First-principles data

tetragonal NiAl2(103) surface in I4/mmm, spin-unpolarized; DFT (r2SCAN); electron work function 4.32 eV
Zr5N2 in C2/c, (010) surface; DFT (r2SCAN); electron work function 3.41 eV
monoclinic UCo3Si2(20-1) surface in C2/m; DFT-PBEsol; electron work function 4.00 eV
hexagonal Mn3Ga(10-10) surface; DFT (r2SCAN); electron work function 4.34 eV